Calculated properties

Calculations on Fe1 Hf1 Pd3 Sb4 Sc3 in No. 160 (double counting: fixed, bands: pbesol, kelvin: 600) with PBEsol+DMFT at 600 K with a fixed double counting, paramagnetic yield a DMFT spectral gap in the paramagnetic state of 0.0 eV, a DMFT quasiparticle mass enhancement m*/m$_b$ of 1.88, a Sommerfeld coefficient γ per formula unit from DMFT of 32.0 mJ/(mol K²), a maximum single-axis long-lived local moment of the paramagnetic phase from DMFT of 1.01 μ_B and a maximum instantaneous local moment along a single axis (DMFT) of 1.88 μ_B.

Calculations on Fe1 Sn1 V6 in No. 200 (double counting: fixed, bands: r2scan, kelvin: 600) with r2SCAN+DMFT at 600 K with a fixed double counting, paramagnetic yield a DMFT spectral gap in the paramagnetic state of 0.0 eV, a DMFT quasiparticle mass enhancement m*/m$_b$ of 1.28, a Sommerfeld coefficient γ per formula unit from DMFT of 25.1 mJ/(mol K²), a maximum single-axis long-lived local moment of the paramagnetic phase from DMFT of 0.30 μ_B and a maximum instantaneous local moment along a single axis (DMFT) of 1.88 μ_B.

Calculations on Al3 Mn4 Si5 in No. 99 (double counting: fixed, bands: r2scan, kelvin: 600) with r2SCAN+DMFT at 600 K with a fixed double counting, paramagnetic yield a DMFT spectral gap in the paramagnetic state of 0.0 eV, a maximum single-axis long-lived local moment of the paramagnetic phase from DMFT of 1.36 μ_B and a maximum instantaneous local moment along a single axis (DMFT) of 2.24 μ_B.

Calculations on Co6 Ta1 Zn1 in No. 225 (double counting: fixed, bands: pbesol, kelvin: 600) with PBEsol+DMFT at 600 K with a fixed double counting, paramagnetic yield a DMFT spectral gap in the paramagnetic state of 0.0 eV, a DMFT quasiparticle mass enhancement m*/m$_b$ of 2.15, a Sommerfeld coefficient γ per formula unit from DMFT of 87.4 mJ/(mol K²), a maximum single-axis long-lived local moment of the paramagnetic phase from DMFT of 0.61 μ_B and a maximum instantaneous local moment along a single axis (DMFT) of 1.52 μ_B.

With PBEsol+DMFT at 600 K with a fixed double counting, paramagnetic, we obtain for TiVAs2 in P-3m1 (double counting: fixed, bands: pbesol, kelvin: 600) a DMFT spectral gap in the paramagnetic state of 0.0 eV, a DMFT quasiparticle mass enhancement m*/m$_b$ of 2.70, a Sommerfeld coefficient γ per formula unit from DMFT of 23.9 mJ/(mol K²), a maximum single-axis long-lived local moment of the paramagnetic phase from DMFT of 1.62 μ_B and a maximum instantaneous local moment along a single axis (DMFT) of 2.37 μ_B.

Calculations on Li2 N6 Ti3 V1 in No. 6 (double counting: following, bands: pbesol, kelvin: 600) with PBEsol+DMFT at 600 K, paramagnetic yield a DMFT spectral gap in the paramagnetic state of 0.0 eV, a DMFT quasiparticle mass enhancement m*/m$_b$ of 1.23, a Sommerfeld coefficient γ per formula unit from DMFT of 3.4 mJ/(mol K²), a maximum single-axis long-lived local moment of the paramagnetic phase from DMFT of 0.19 μ_B and a maximum instantaneous local moment along a single axis (DMFT) of 1.62 μ_B.

With PBEsol+DMFT at 600 K with J = 0.4 eV and a fixed double counting, paramagnetic, we obtain for La1 Mn2 P4 in No. 139 (j: 0.4, double counting: fixed, bands: pbesol, kelvin: 600) a DMFT spectral gap in the paramagnetic state of 0.0 eV, a DMFT quasiparticle mass enhancement m*/m$_b$ of 1.36, a Sommerfeld coefficient γ per formula unit from DMFT of 26.7 mJ/(mol K²), a maximum single-axis long-lived local moment of the paramagnetic phase from DMFT of 0.40 μ_B and a maximum instantaneous local moment along a single axis (DMFT) of 1.77 μ_B.

With r2SCAN+DMFT at 600 K with a fixed double counting, paramagnetic, we obtain for Mg1 Mn1 Sc4 in No. 216 (double counting: fixed, bands: r2scan, kelvin: 600) a DMFT spectral gap in the paramagnetic state of 0.0 eV, a maximum single-axis long-lived local moment of the paramagnetic phase from DMFT of 1.39 μ_B and a maximum instantaneous local moment along a single axis (DMFT) of 2.44 μ_B.